First-principles data

Crystal & Symmetry & System & measured & Theory & Formation energy per atom [eV atom⁻¹] \\
\hline
orthorhombic TlYCdS$_3$ & Cmcm, #63 & - & - & DFT (r2SCAN) & -1.3 \\
monoclinic Sr$_2$HfTiO$_6$ & Pc, #7 & - & - & DFT (r2SCAN) & -3.5 \\
monoclinic CdAl$_2$Br$_8$ (cadmium tetrabromoaluminate) & Pc, #7 & - & - & r2SCAN+rVV10 & -1.2 \\
tetragonal Ti$_5$TaPd$_8$ & P4mm, #99 & no spin & - & DFT (r2SCAN) & -0.5 \\
orthorhombic Cs$_6$C$_{32}$Te$_9$ & Pmm2, #25 & - & - & r2SCAN+rVV10 & -0.3 \\
tetragonal NaNb$_6$Ge$_6$Sb$_6$ & P4/nmm, #129 & - & - & DFT (r2SCAN) & -0.4 \\
Sc3ZrO6 & P21/m & - & - & DFT (r2SCAN) & -3.7 \\
orthorhombic Mg$_3$TeO$_6$ (magnesium orthotellurate) & Pna2$_1$, #33 & - & - & DFT (r2SCAN) & -2.3 \\
Ga27As26N & P1 & - & - & DFT (r2SCAN) & -0.4 \\
orthorhombic YRuSi$_2$ & Cmcm, #63 & - & - & DFT (r2SCAN) & -0.9 \\
monoclinic Cs$_{15}$Ca$_{16}$CrI$_{16}$Br$_{32}$ & Cm, #8 & - & - & r2SCAN0 & -2.2 \\
rhombohedral RbZrAsSe & R3m, #160 & - & - & DFT (r2SCAN) & -1.3 \\
monoclinic NiGe(OH)$_6$ & P2$_1$, #4 & - & - & r2SCAN+U & -1.3 \\
La2O3 & R-3c & - & La2O3 (A-type, P-3m1): formation enthalpy -3.7181 eV/atom (298 K) & r2SCAN+rVV10 & -3.7 \\
Rb8Hg2In5VTe16 & P-42m & - & - & r2SCAN+rVV10 & -0.8 \\
tetragonal Lu$_3$Mg$_2$GaGe$_2$O$_{12}$ & I4$_1$/a, #88 & - & - & DFT (r2SCAN) & -2.9 \\
monoclinic Ti$_2$Al$_3$ & C2/m, #12 & - & - & DFT (PBEsol) & -0.4 \\
orthorhombic Ti$_2$AlSi$_3$ & Amm2, #38 & - & - & DFT (r2SCAN) & -0.5 \\
hexagonal Mn$_2$Ge & P6$_3$/mmc, #194 & - & - & DFT (r2SCAN) & -0.2 \\
1T-zirconium(IV) selenide & - & - & - & optB86b-vdW & -1.4 \\
Ca7Ti8TcO24 & Pmm2 & - & - & DFT (r2SCAN) & -3.3 \\
orthorhombic CsRbAl$_6$O$_4$N$_4$ & C222, #21 & - & - & r2SCAN+rVV10 & -2.1 \\
cubic TiMnSb & F-43m, #216 & - & - & DFT (r2SCAN) & -0.3 \\
orthorhombic Na$_2$W$_2$O$_7$ (disodium ditungstate) & Pmma, #51 & - & Na2W2O7 (Cmce): formation enthalpy -2485 kJ/mol & DFT (r2SCAN) & -2.0 \\
orthorhombic ordered Ta$_{0.5}$Nb$_{0.5}$ & Cmmm, #65 & - & - & DFT (r2SCAN) & 0.0 \\
La9Ta2PoO21 & P1 & - & - & r2SCANh & -3.4 \\
Ba2V2O7 & P-1 & - & - & hybrid DFT (HSE06) & -2.9 \\
Sc3In2N2 & R-3m & - & - & DFT (r2SCAN) & -1.4 \\
rhombohedral Tl$_3$Lu$_3$WO$_{12}$ & R3, #146 & - & - & DFT (r2SCAN) & -2.4 \\
tetragonal MgZrAs$_2$ & I4$_1$/amd, #141 & - & - & DFT (r2SCAN) & -1.0 \\
trigonal Pr$_4$O$_5$Te & P-3m1, #164 & - & - & DFT (r2SCAN) & -3.3 \\
trigonal Hf$_2$In$_2$N & P-3m1, #164 & - & - & DFT (r2SCAN) & -0.8 \\